Relaxed structures from a DFT study of Mo(CO)6 adsorbed on Si-terminated Mo5Si3(110)

They can include metastable forms and reference structures, such as a clean host or a free molecule. Learned potentials proposed many of the starting structures, and made any amorphous part.

A slab (C6Mo51O6Si40), relaxed in rev-vdW-DF2 with the first 35 atoms held:
103
Lattice="14.0363 0 0 -6.6495 11.9353 0 0 0 27.5" pbc="T T F"
Si 1.071 0.597 6
Si 3.213 1.79 6
Si 5.356 2.984 6
Si 7.498 4.177 6
Si 9.64 5.371 6
Si -2.254 6.564 6
Si -0.111 7.758 6
Si 2.031 8.951 6
Si 4.173 10.145 6
Si 6.316 11.339 6
Mo 5.286 0.589 7.01
Mo 10.893 0.604 7.01
Mo 1.141 2.991 7.01
Mo 9.571 2.977 7.01
Mo -0.181 5.364 7.01
Mo 5.425 5.378 7.01
Mo -4.326 7.765 7.01
Mo 4.104 7.751 7.01
Mo -5.648 10.138 7.01
Mo -0.042 10.152 7.01
Si 8.089 0.597 7.129
Si -1.662 2.984 7.129
Si 2.622 5.371 7.129
Si 6.907 7.758 7.129
Si -2.845 10.145 7.129
Mo 2.634 0.311 8.058
Mo -0.491 0.882 8.058
Mo 6.918 2.699 8.058
Mo 3.793 3.269 8.058
Mo -2.833 5.086 8.058
Mo 8.078 5.656 8.058
Mo 1.451 7.473 8.058
Mo -1.674 8.043 8.058
Mo 5.736 9.86 8.058
Mo 2.611 10.43 8.058
Mo 7.037 0.012 9.428
Mo 9.143 1.182 9.428
Si 4.839 1.394 9.378
Si 1.588 2.187 9.378
Mo 11.321 2.399 9.428
Mo -0.61 3.569 9.428
Si 9.123 3.781 9.379
Si 5.873 4.574 9.378
Mo 1.569 4.785 9.428
Mo 3.675 5.956 9.428
Si -0.629 6.168 9.379
Si -3.878 6.961 9.378
Mo 5.854 7.172 9.426
Mo 7.96 8.343 9.425
Si 3.656 8.555 9.378
Si 0.406 9.348 9.378
Mo -3.898 9.559 9.425
Mo -1.791 10.731 9.426
Si -6.096 10.942 9.377
Si 4.691 11.735 9.378
Mo 2.648 0.287 10.726
Mo -0.504 0.907 10.728
Mo 6.932 2.674 10.726
Mo 3.779 3.294 10.727
Mo -2.821 5.061 10.728
Mo 8.064 5.681 10.727
Mo 1.464 7.448 10.727
Mo -1.687 8.069 10.727
Mo 5.748 9.834 10.726
Mo 2.598 10.456 10.727
Mo 5.287 0.591 11.729
Mo 10.892 0.602 11.731
Mo 1.14 2.989 11.731
Mo 9.571 2.98 11.732
Mo -0.181 5.366 11.732
Mo 5.424 5.377 11.729
Mo 4.104 7.752 11.729
Mo 9.708 7.766 11.729
Mo -5.646 10.138 11.728
Mo -0.042 10.151 11.729
Si 8.09 0.597 11.841
Si -1.663 2.984 11.842
Si 2.622 5.371 11.841
Si 6.907 7.758 11.835
Si -2.844 10.145 11.835
Si 1.074 0.594 12.754
Si 3.214 1.789 12.755
Si 5.356 2.984 12.756
Si 7.497 4.179 12.754
Si 9.638 5.373 12.759
Si -2.255 6.568 12.756
Si -0.112 7.76 12.758
Si 2.031 8.952 12.753
Si 4.174 10.144 12.758
Si 6.316 11.335 12.751
O 6.745 8.17 15.251
O -3.135 10.465 15.255
C 7.365 8.856 15.936
C -4.047 10.305 15.938
O 13.614 0.749 16.215
C 7.491 11.727 16.575
Mo 8.431 10.024 17.255
C 9.368 8.324 17.936
O 9.894 7.372 18.309
C 6.928 9.754 18.635
C -4.58 11.15 18.638
O 6.095 9.605 19.412
O -4.011 11.775 19.417

A slab (C6Mo51O6Si40), relaxed in rev-vdW-DF2 with the first 35 atoms held:
103
Lattice="14.0363 0 0 -6.6495 11.9353 0 0 0 27.5" pbc="T T F"
Si 1.071 0.597 6
Si 3.213 1.79 6
Si 5.356 2.984 6
Si 7.498 4.177 6
Si 9.64 5.371 6
Si -2.254 6.564 6
Si -0.111 7.758 6
Si 2.031 8.951 6
Si 4.173 10.145 6
Si 6.316 11.339 6
Mo 5.286 0.589 7.01
Mo 10.893 0.604 7.01
Mo 1.141 2.991 7.01
Mo 9.571 2.977 7.01
Mo -0.181 5.364 7.01
Mo 5.425 5.378 7.01
Mo -4.326 7.765 7.01
Mo 4.104 7.751 7.01
Mo -5.648 10.138 7.01
Mo -0.042 10.152 7.01
Si 8.089 0.597 7.129
Si -1.662 2.984 7.129
Si 2.622 5.371 7.129
Si 6.907 7.758 7.129
Si -2.845 10.145 7.129
Mo 2.634 0.311 8.058
Mo -0.491 0.882 8.058
Mo 6.918 2.699 8.058
Mo 3.793 3.269 8.058
Mo -2.833 5.086 8.058
Mo 8.078 5.656 8.058
Mo 1.451 7.473 8.058
Mo -1.674 8.043 8.058
Mo 5.736 9.86 8.058
Mo 2.611 10.43 8.058
Mo 7.036 0.011 9.425
Mo 9.142 1.182 9.425
Si 4.838 1.393 9.378
Si 1.589 2.187 9.378
Mo 11.321 2.398 9.425
Mo -0.609 3.569 9.425
Si 9.123 3.781 9.378
Si 5.873 4.574 9.378
Mo 1.57 4.786 9.428
Mo 3.676 5.957 9.428
Si -0.628 6.168 9.378
Si -3.879 6.961 9.378
Mo 5.854 7.173 9.428
Mo 7.96 8.343 9.429
Si 3.657 8.555 9.379
Si 0.406 9.348 9.378
Mo -3.898 9.559 9.428
Mo -1.792 10.73 9.428
Si -6.096 10.942 9.379
Si 4.691 11.735 9.378
Mo 2.647 0.286 10.727
Mo -0.504 0.907 10.727
Mo 6.931 2.673 10.726
Mo 3.781 3.294 10.727
Mo -2.819 5.061 10.725
Mo 8.065 5.681 10.728
Mo 1.465 7.448 10.726
Mo -1.688 8.068 10.727
Mo 5.749 9.836 10.729
Mo 2.597 10.455 10.727
Mo 5.287 0.591 11.729
Mo 10.89 0.605 11.729
Mo 1.14 2.99 11.729
Mo 9.573 2.977 11.728
Mo -0.179 5.365 11.729
Mo 5.425 5.376 11.731
Mo 4.104 7.754 11.732
Mo 9.709 7.763 11.731
Mo -5.648 10.14 11.732
Mo -0.043 10.151 11.729
Si 8.089 0.596 11.834
Si -1.662 2.984 11.833
Si 2.623 5.371 11.841
Si 6.907 7.758 11.842
Si -2.845 10.145 11.841
Si 1.071 0.598 12.758
Si 3.214 1.79 12.753
Si 5.357 2.982 12.759
Si 7.499 4.173 12.752
Si 9.645 5.368 12.754
Si -2.253 6.562 12.756
Si -0.111 7.758 12.756
Si 2.03 8.953 12.755
Si 4.171 10.148 12.759
Si 6.315 11.342 12.756
O 8.022 0.909 15.249
O 12.23 3.138 15.22
C 8.672 1.568 15.932
C 11.324 2.976 15.912
O 8.331 5.383 16.252
C 8.854 4.419 16.597
Mo 9.782 2.699 17.247
C 10.704 0.975 17.893
O 11.218 0.01 18.246
C 10.845 3.799 18.623
C 8.3 2.439 18.651
O 7.478 2.297 19.441
O 11.434 4.412 19.397

A slab (C6Mo51O6Si40), relaxed in rev-vdW-DF2 with the first 35 atoms held:
103
Lattice="14.0363 0 0 -6.6495 11.9353 0 0 0 27.5" pbc="T T F"
Si 1.071 0.597 6
Si 3.213 1.79 6
Si 5.356 2.984 6
Si 7.498 4.177 6
Si 9.64 5.371 6
Si -2.254 6.564 6
Si -0.111 7.758 6
Si 2.031 8.951 6
Si 4.173 10.145 6
Si 6.316 11.339 6
Mo 5.286 0.589 7.01
Mo 10.893 0.604 7.01
Mo 1.141 2.991 7.01
Mo 9.571 2.977 7.01
Mo -0.181 5.364 7.01
Mo 5.425 5.378 7.01
Mo -4.326 7.765 7.01
Mo 4.104 7.751 7.01
Mo -5.648 10.138 7.01
Mo -0.042 10.152 7.01
Si 8.089 0.597 7.129
Si -1.662 2.984 7.129
Si 2.622 5.371 7.129
Si 6.907 7.758 7.129
Si -2.845 10.145 7.129
Mo 2.634 0.311 8.058
Mo -0.491 0.882 8.058
Mo 6.918 2.699 8.058
Mo 3.793 3.269 8.058
Mo -2.833 5.086 8.058
Mo 8.078 5.656 8.058
Mo 1.451 7.473 8.058
Mo -1.674 8.043 8.058
Mo 5.736 9.86 8.058
Mo 2.611 10.43 8.058
Mo 7.036 0.012 9.428
Mo 9.142 1.182 9.428
Si 4.838 1.393 9.378
Si 1.587 2.186 9.377
Mo 11.321 2.399 9.428
Mo -0.61 3.569 9.428
Si 9.123 3.781 9.378
Si 5.873 4.574 9.377
Mo 1.569 4.785 9.427
Mo 3.675 5.957 9.427
Si -0.629 6.168 9.377
Si -3.879 6.961 9.378
Mo 5.854 7.173 9.427
Mo 7.96 8.344 9.428
Si 3.655 8.555 9.378
Si 0.406 9.348 9.378
Mo -3.898 9.56 9.428
Mo -1.792 10.731 9.428
Si -6.097 10.942 9.378
Si 4.69 11.735 9.378
Mo 2.646 0.286 10.727
Mo -0.506 0.906 10.726
Mo 6.932 2.674 10.726
Mo 3.779 3.292 10.724
Mo -2.821 5.062 10.727
Mo 8.065 5.681 10.726
Mo 1.463 7.449 10.728
Mo -1.689 8.07 10.724
Mo 5.747 9.834 10.728
Mo 2.595 10.455 10.727
Mo 5.286 0.592 11.731
Mo 10.891 0.604 11.73
Mo 1.141 2.987 11.727
Mo 9.571 2.98 11.731
Mo -0.181 5.366 11.728
Mo 5.425 5.375 11.727
Mo 4.103 7.753 11.729
Mo 9.709 7.764 11.73
Mo -5.648 10.14 11.731
Mo -0.043 10.153 11.73
Si 8.089 0.598 11.841
Si -1.662 2.985 11.841
Si 2.625 5.371 11.835
Si 6.907 7.758 11.838
Si -2.845 10.146 11.841
Si 1.07 0.597 12.757
Si 3.213 1.79 12.755
Si 5.356 2.984 12.752
Si 7.497 4.179 12.756
Si 9.64 5.373 12.758
Si -2.253 6.567 12.754
Si -0.116 7.763 12.755
Si 2.03 8.951 12.759
Si 4.17 10.148 12.756
Si 6.314 11.338 12.755
O 1.018 5.167 15.252
O 5.234 7.409 15.298
C 1.902 5.375 15.959
C 4.56 6.787 15.993
O 4.852 3.002 16.36
C 4.338 3.971 16.705
Mo 3.412 5.705 17.316
C 2.474 7.449 17.88
O 1.944 8.424 18.181
C 2.316 4.653 18.704
C 4.863 5.996 18.747
O 1.708 4.07 19.486
O 5.666 6.151 19.555

A slab (C6Mo51O6Si40), relaxed in rev-vdW-DF2 with the first 35 atoms held:
103
Lattice="14.0363 0 0 -6.6495 11.9353 0 0 0 27.5" pbc="T T F"
Si 1.071 0.597 6
Si 3.213 1.79 6
Si 5.356 2.984 6
Si 7.498 4.177 6
Si 9.64 5.371 6
Si -2.254 6.564 6
Si -0.111 7.758 6
Si 2.031 8.951 6
Si 4.173 10.145 6
Si 6.316 11.339 6
Mo 5.286 0.589 7.01
Mo 10.893 0.604 7.01
Mo 1.141 2.991 7.01
Mo 9.571 2.977 7.01
Mo -0.181 5.364 7.01
Mo 5.425 5.378 7.01
Mo -4.326 7.765 7.01
Mo 4.104 7.751 7.01
Mo -5.648 10.138 7.01
Mo -0.042 10.152 7.01
Si 8.089 0.597 7.129
Si -1.662 2.984 7.129
Si 2.622 5.371 7.129
Si 6.907 7.758 7.129
Si -2.845 10.145 7.129
Mo 2.634 0.311 8.058
Mo -0.491 0.882 8.058
Mo 6.918 2.699 8.058
Mo 3.793 3.269 8.058
Mo -2.833 5.086 8.058
Mo 8.078 5.656 8.058
Mo 1.451 7.473 8.058
Mo -1.674 8.043 8.058
Mo 5.736 9.86 8.058
Mo 2.611 10.43 8.058
Mo 7.036 0.012 9.425
Mo 9.143 1.183 9.426
Si 4.838 1.394 9.378
Si 1.589 2.187 9.379
Mo 11.322 2.399 9.428
Mo -0.609 3.569 9.428
Si 9.123 3.781 9.378
Si 5.873 4.574 9.379
Mo 1.57 4.785 9.428
Mo 3.675 5.956 9.428
Si -0.628 6.168 9.378
Si -3.879 6.961 9.378
Mo 5.854 7.172 9.428
Mo 7.959 8.343 9.428
Si 3.656 8.555 9.378
Si 0.406 9.348 9.377
Mo -3.898 9.56 9.426
Mo -1.792 10.731 9.425
Si -6.096 10.942 9.378
Si 4.691 11.736 9.378
Mo 2.647 0.286 10.727
Mo -0.504 0.907 10.727
Mo 6.932 2.673 10.727
Mo 3.781 3.293 10.728
Mo -2.82 5.061 10.727
Mo 8.064 5.681 10.726
Mo 1.464 7.448 10.728
Mo -1.688 8.068 10.726
Mo 5.749 9.834 10.727
Mo 2.598 10.456 10.726
Mo 5.288 0.589 11.729
Mo 10.892 0.603 11.729
Mo 1.141 2.988 11.732
Mo 9.572 2.978 11.729
Mo -0.18 5.365 11.731
Mo 5.425 5.375 11.732
Mo 4.105 7.752 11.731
Mo 9.709 7.764 11.729
Mo -5.647 10.139 11.729
Mo -0.043 10.152 11.727
Si 8.089 0.597 11.835
Si -1.662 2.984 11.841
Si 2.622 5.371 11.842
Si 6.906 7.758 11.841
Si -2.845 10.145 11.835
Si 1.072 0.595 12.757
Si 3.214 1.787 12.756
Si 5.358 2.981 12.759
Si 7.499 4.176 12.754
Si 9.641 5.371 12.756
Si -2.254 6.566 12.755
Si -0.114 7.76 12.753
Si 2.031 8.955 12.751
Si 4.173 10.146 12.758
Si 6.315 11.338 12.753
O 8.263 0.126 15.256
O -2.539 9.768 15.259
C -1.626 9.923 15.941
C 0.997 11.371 15.939
O 1.398 7.538 16.201
C 0.872 8.494 16.566
Mo -0.064 10.195 17.256
C -0.999 11.893 17.946
O 5.127 0.909 18.324
C -1.087 9.065 18.637
C 1.443 10.458 18.632
O -1.655 8.439 19.416
O 2.279 10.604 19.407
